Simulation summary

- Mg2Pd3Cu [P4/mmm]: r2SCAN interband ε2 (3 eV) 7.9, interband ε2 (5 eV) 4.8
- MgGa2Ge2 [P-3m1]: r2SCAN quadrupole coupling size (Ga) 15.2 MHz, highest NQR line (Ga) 7.59 MHz, field gradient Vzz (Ge) 1.75 ×10²¹ V/m², field gradient's asymmetry (Ge) 0.00, quadrupole coupling size (Ge) 8.29 MHz, highest NQR line (Ge) 1.38 MHz
- CoRu3 [P-6m2]: r2SCAN absorption of a small sphere in water (400 to 700 nm) 6.0 μm²/μm³, absorption of a small sphere in water (700 to 1350 nm) 2.4 μm²/μm³
- Rb2CdSnSe4 [I-42m], 119Sn nuclear gamma resonance (NGR) spectrum: r2SCAN+rVV10 isomer shift against CaSnO3 or SnO2 (Sn) 1.55 mm/s, quadrupole splitting (Sn) 0.25 mm/s, field gradient Vzz (Sn) -2.99 ×10²¹ V/m², field gradient's asymmetry (Sn) 0.00
- K2CuTaSe4 [Fddd]: r2SCAN+rVV10 gap slope with pressure -10.5 meV/GPa, calculated gap slope with log volume 0.23 eV, calculated least direct gap slope with log volume 0.01 eV, hydrostatic bulk modulus 21.5 GPa
- Ce5Ga2Ge [I4/mcm]: r2SCAN electrons per atom (filled shells, Ga 4p) 2.1, band centre from the Fermi level (filled shells, Ga 4p) -1.38 eV, electrons per atom (filled shells, Ge 4s) 1.3, band centre from the Fermi level (filled shells, Ge 4s) -8.05 eV, electrons per atom (filled shells, Ge 4p) 2.8, band centre from the Fermi level (filled shells, Ge 4p) -1.94 eV
- LiEu2Al(CN2)4 [C2/c]: r2SCAN shifted to the HSE06 gap refractive index at 589 nm (at 30° from c) 1.70, refractive index at 589 nm (at 60° from a) 2.00, refractive index at 589 nm (along b) 2.40
- PdCuAuIn [Pmmm]: r2SCAN formation energy -0.28 eV per atom
- Ba5WN5 [C2/m]: r2SCAN+rVV10 mean Bader basin volume (Ba) 32.5 Å³, mean Bader basin volume (W) 12.1 Å³, mean Bader basin volume (N) 19.3 Å³
- Ag2AuV3S6 [P-62m]: r2SCAN states at Fermi level with spin-orbit coupling 0.06 per eV per atom
- LaGaV2O8 [P-3m1]: r2SCAN with spin–orbit coupling valence spin splitting 0.00 meV, valence spin splitting coefficient α 0.00 eV Å, conduction spin splitting 0.00 meV, conduction spin splitting coefficient α 0.00 eV Å
- YScRuIr [F-43m]: r2SCAN shear modulus 66.1 GPa, Young's modulus 172 GPa, Poisson ratio 0.30, density 9.85 g/cm³, hydrostatic bulk modulus 147 GPa, universal anisotropy index 0.10
- BaRhAl9 [P63/mmc]: r2SCAN states at the Fermi level 0.38 per eV per atom
- Y2CuGaGe2 [Pmm2]: r2SCAN volume 20.0 Å³ per atom
- Ba2Au3Sn [Pmm2]: r2SCAN nearest neighbours (Au–Sn) 2.73 Å, nearest neighbours (Au–Au) 2.87 Å, nearest neighbours (Ba–Au) 3.44 Å
- rock-salt PbSe [Fm-3m]: r2SCAN+rVV10 shifted to the HSE06 gap refractive index at long wavelengths 4.10, electronic permittivity 16.8, refractive index at 589 nm 5.34, onset of direct absorption at 1 per μm 0.93 eV, calculated onset above band gap 0.22 eV, onset of direct absorption at 10 per μm 1.77 eV; vs experiment: refractive index 4.7, electronic permittivity 24 (cubic)